* a-Ga₂O₃, O atom (bonded to 3 Ga; 2.55 Å from the defect) (the lower in coupling of 2 such) at an O vacancy holding one H (charge +1; as H on metal; the missing O was bonded to 3 Ga; nearest metals Ga at 1.9 Å, Ga at 2.1 Å, Ga at 2.1 Å, Ga at 3.0 Å and Ga at 3.2 Å): r2SCAN (remark: such values missed their lab check; a learned potential made the glass) ¹⁷O quadrupole coupling C_Q (eQV_zz/h) 4.65 MHz, asymmetry parameter of the nuclear quadrupole interaction 0.87
* amorphous In-Ga-Zn oxide (In:Ga:Zn = 10:1:1), O atom (bonded to 3 In; to 4 In without the defect; 3.69 Å from the defect) at an O vacancy (charge +2; the missing O was bonded to 3 In and 1 Zn; nearest metals In at 2.0 Å, Zn at 2.2 Å, In at 2.2 Å, In at 2.9 Å and Zn at 3.1 Å): r2SCAN (remark: such values missed their lab check; a learned potential made the glass; includes a lasting rearrangement of the glass) ¹⁷O quadrupole coupling C_Q (eQV_zz/h) 4.04 MHz, asymmetry parameter of the nuclear quadrupole interaction 0.14